First-principles data

monoclinic ordered CaLaAl0.5Ga0.5S4 (Pm)
functional: DFT (r2SCAN)
harmonic mean of the directional hole effective masses: 0.644 m₀

monoclinic RhNbO4 (P2/c), (010) surface, 5.7 Å film
functional: BEEF-vdW
remark: doubtful: it includes the strain energy of another functional's geometry
γ_surf: 1.27 J/m^2

Ag3Cu2Al3 (P3m1), neutral Cu vacancy (next to 3 Ag and 9 Cu), 32-atom cell
functional: DFT (LDA)
electronic density of states near the Fermi level (within about 0.4 eV): 0.297 states/eV per atom

monoclinic BaSr4Ca8 (C2/m), (110) surface, 5.2 Å film
functional: DFT (r2SCAN)
workfunction: 2.59 eV

tetragonal RhPt (P4/nmm)
functional: hybrid DFT (HSE06)
electronic density of states near the Fermi level (within about 0.2 eV): 0.962 states/eV per atom
⟨vF⟩: 5.124 10⁵ m/s

τ-manganese aluminum, Fe replacing Al (FeAl), 1 in 16
functional: DFT (r2SCAN)
electronic density of states near the Fermi level (within about 0.4 eV): 0.542 states/eV per atom
near-EF spin polarization: -39.98 %
maximum site-projected spin moment: 2.939 μB

NbNi9Cu2 (P4/mmm), Mo substituting for Nb, 1 in 4
functional: DFT (r2SCAN)
electronic density of states near the Fermi level (within about 0.4 eV): 0.927 states/eV per atom
near-EF spin polarization: -50.03 %
total magnetic moment per cell: 12.82 μB
maximum site-projected spin moment: 0.694 μB

orthorhombic LiAg3Bi4Zr2O8Se4 (C222)
functional: DFT-PBEsol
formation energy: -1.49 eV/atom

monoclinic MnAg7AuCu2 (Cm)
functional: DFT (LDA)
remark: doubtful: it includes the strain energy of another functional's geometry
formation energy: 0.13 eV/atom

tetragonal NbRhAl2 (P4/mmm), (110) surface, 4.1 Å film
functional: PET-OMAD-S (machine-learned potential)
γ_surf: 1.82 J/m^2

tetragonal ordered Hf0.5Zr0.5O2 (I41/a)
functional: DFT (r2SCAN)
K0: 197 GPa

rhombohedral CuInO3 (R3m)
functional: OFR2
remark: doubtful: it includes the strain energy of another functional's geometry
formation energy: -1.10 eV/atom